First-principles data

Within HSE06 on r2SCAN geometries, an O atom (bonded to 1 In, 1 Ga and 1 Zn; 3.18 Å from the defect) at an O vacancy holding one H (charge +1; as H on metal; the missing O was bonded to 2 Ga and 1 Zn; nearest metals Ga at 1.9 Å, Zn at 2.4 Å, Ga at 2.9 Å, Ga at 3.0 Å and In at 3.5 Å) in amorphous form of InGaZnO4 (remark: such values missed their lab check; a learned potential made the glass) is found to have a NQCC C_Q for ¹⁷O of 6.41 MHz.